{"formula": "(100) Ba₂NbO₆Tb surface", "sg": "I4/m, #87", "case": "slab thickness = 8.9 Å", "xc": "hybrid DFT (HSE06)", "total magnetic moment per atom [Bohr magnetons per atom]": 0.6}
{"formula": "Co₂NiPt", "sg": "I4/mmm, #139", "xc": "LDA+SOC", "total magnetic moment per atom [Bohr magnetons per atom]": 1.1}
{"formula": "PtNi3", "sg": "I4/mmm", "case": "(100) surface, 7.2 Å film", "xc": "DFT (PBEsol)", "total magnetic moment per atom [Bohr magnetons per atom]": 0.6}
{"formula": "AlCCrTa", "case": "(10-10)-oriented slab, film thickness ~8 Å, plane indexed on the ordered lattice", "xc": "DFT (r2SCAN)", "total magnetic moment per atom [Bohr magnetons per atom]": 0.4}
{"formula": "(11-20) La₂NiO₆Ti surface", "sg": "R-3, #148", "case": "slab thickness = 11.1 Å", "xc": "r2SCAN+rVV10", "remark": "not the ground state", "total magnetic moment per atom [Bohr magnetons per atom]": 0.2}
{"formula": "Ge₂Mn₉Si", "sg": "P-3m1, #164", "xc": "DFT (LDA)", "total magnetic moment per atom [Bohr magnetons per atom]": 1.4}
{"formula": "(11-20) MnRh₃Sc₂ surface", "sg": "P-3m1, #164", "case": "slab thickness = 8.8 Å", "xc": "DFT (r2SCAN)", "total magnetic moment per atom [Bohr magnetons per atom]": 0.7}
{"formula": "(100) GeMn₅ surface", "sg": "Cmmm, #65", "case": "slab thickness = 3.7 Å", "xc": "DFT (r2SCAN)", "total magnetic moment per atom [Bohr magnetons per atom]": 3.0}
{"formula": "(100) B₂Fe₂La₃N₃ surface", "sg": "I4/mmm, #139", "case": "slab thickness = 7.3 Å", "xc": "DFT (LDA)", "total magnetic moment per atom [Bohr magnetons per atom]": 0.4}
{"formula": "CoCr₉Ir₂", "sg": "Immm, #71", "xc": "DFT (r2SCAN)", "remark": "doubtful: it relaxed to a cell whose proportions differ from the given one's by over 8%", "total magnetic moment per atom [Bohr magnetons per atom]": 0.7}
{"formula": "FePdPt₃", "sg": "P-1, #2", "xc": "DFT (PBEsol)", "total magnetic moment per atom [Bohr magnetons per atom]": 0.8}
{"formula": "Fe₄RhZr₅", "sg": "P4/mmm, #123", "xc": "DFT (r2SCAN)", "total magnetic moment per atom [Bohr magnetons per atom]": 0.3}